crystal  space group  method  formation energy [eV per atom]  observed
Sc2O2S  I4/mmm  GGA-PBE  -2.89  Sc2O2S (hexagonal, P63/mmc): formation enthalpy = -1828 kJ/mol, or -3.789 eV/atom (298 K)